At the optB86b-vdW level, Pb₈Sc₃Zr₅ (Cm) (remark: doubtful: it includes the strain energy of another functional's geometry) shows an energy relative to the composition-weighted average of ScPb and ZrPb in their Pnma forms of -3.569 meV atom⁻¹.